Simulation summary

Within DFT (PBEsol), a neutral H interstitial defect in LaPdIn4Ga2 (#123) (32-atom cell, from the pure elements) (remark: doubtful: a label or description may not fit the structure that was computed) is found to have a defect formation enthalpy ΔH_f of 0.5 eV.
Within PET-MAD-S 1.6 (machine-learned potential), a neutral C interstitial defect in Co2Al3Si (#227) (24-atom cell, from the pure elements) is found to have a defect formation enthalpy ΔH_f of 2.5 eV.
Within rVV10, a sheet of ZrPt2Se5Te (Cm) (2 layers) is found to have a hole effective mass (harmonic mean over directions) of 0.515 m₀.
A neutral Au-on-Sc antisite in ScVAu4 (#123) (24-atom cell) was studied in r2SCAN meta-GGA, where its average outward breathing displacement of the defect's nearest neighbours equals 0.024 Å and its displacement d_max of the most displaced host atom equals 0.025 Å.